Simulation summary

At the r2SCAN level, Ba4AuIn3 (P4/mmm) shows a G of 14.2 GPa, an elastic modulus of 35.9 GPa, a Poisson ratio (ν) of 0.26, a mass density of 6.13 g cm⁻³, a bulk modulus of 25.3 GPa and a universal anisotropy index (5G_V/G_R + K_V/K_R − 6) of 0.50.
At the r2SCAN level, Tm15S22 (C2/m) shows a real part of the dielectric constant at a wavelength of 633 nm of 6.5 and an ε_2 at 633 nm of 0.19.